Simulation summary

amorphous SiO2 with 4.1 OH per nm², carrying the product of O-H* + WF6 → O-WF5* + HF, H2 adsorbed, 1.45 nm² cell, gas at 10 Pa; transition-state theory on optB88-vdW//r2SCAN+rVV10 (remark: not checked against measurements; one patch of a glass that a learned potential made; the reference surface relaxed to a lower form; the slab has a lower form); log10 of the equilibrium fractional coverage by the intact molecule at 250 °C, ignoring reactions -7.5